Simulation summary

At the r2SCAN+rVV10 level, AgBiSe2 in P3m1 shows a magnetization M of 0.00 Bohr magnetons per atom.

At the r2SCAN meta-GGA level, AgCoCrS3 in R3m shows a magnetization M of 0.00 Bohr magnetons per atom.

At the r2SCAN meta-GGA level, orthorhombic LiCN in #59 shows a magnetization M of 0.00 Bohr magnetons per atom.

At the r2SCAN meta-GGA level, tetragonal Mn₂NiF₆ in #136 shows a magnetization M of 0.00 Bohr magnetons per atom.

According to r2SCAN meta-GGA, Be9BO9N in Cm has a magnetization M of 0.00 Bohr magnetons per atom.

At the r2SCAN+rVV10 level, tetragonal In₃AuSb₂Te₂ in #115 shows a magnetization M of 0.00 Bohr magnetons per atom.

According to r2SCAN meta-GGA, hexagonal AlNbTiB₆ in #187 has a magnetization M of 0.00 Bohr magnetons per atom.

According to r2SCAN meta-GGA, tetragonal AlCaSi in #109 has a magnetization M of 0.00 Bohr magnetons per atom.

At the r2SCAN+rVV10 level, Cs7Sn2I8Br3 in P4/mmm shows a magnetization M of 0.00 Bohr magnetons per atom.

At the r2SCAN+rVV10 level, ThMnPO in P4/nmm shows a magnetization M of 0.00 Bohr magnetons per atom.

At the r2SCAN+U level, triclinic Ti₉Fe₅O₂₆ in #2 shows a magnetization M of 0.10 Bohr magnetons per atom.

According to vdW-DF3-opt2, rhombohedral GeIrSe₃ in #148 has a magnetization M of 0.00 Bohr magnetons per atom.

According to r2SCAN meta-GGA, orthorhombic Cr₂BaH₆ in #65 has a magnetization M of 0.00 Bohr magnetons per atom.

According to r2SCAN+rVV10, rhombohedral SnTl₄Te₃ in #166 has a magnetization M of 0.00 Bohr magnetons per atom.

At the HSE06 hybrid DFT level, orthorhombic GaLiSi₂N₄ in #31 shows a magnetization M of 0.00 Bohr magnetons per atom.

At the r2SCAN meta-GGA level, tetragonal CoNa₄O₄ in #114 shows a magnetization M of 0.56 Bohr magnetons per atom.

At the r2SCAN meta-GGA level, monoclinic Cd₂CN₂Cl₂ in #12 shows a magnetization M of 0.00 Bohr magnetons per atom.

According to DFT (PBE), hexagonal Nb₂Gd₃B₁₀ in #191 has a magnetization M of 0.00 Bohr magnetons per atom.

According to DFT (PBE), Nb3S5 in Cm has a magnetization M of 0.00 Bohr magnetons per atom.

According to r2SCAN+U, monoclinic CoNi₂Cu₂O₅ in #12 has a magnetization M of 0.00 Bohr magnetons per atom.

According to r2SCAN meta-GGA, monoclinic La₂LiSbO₆ in #14 has a magnetization M of 0.00 Bohr magnetons per atom.

According to r2SCAN meta-GGA, trigonal Cs₇Te₂O₆I₃ in #147 has a magnetization M of 0.00 Bohr magnetons per atom.

At the r2SCAN+U level, tetragonal MnCa₄O₅ in #87 shows a magnetization M of 0.00 Bohr magnetons per atom.

According to r2SCAN+rVV10, In4SbAs3 in P-43m has a magnetization M of 0.00 Bohr magnetons per atom.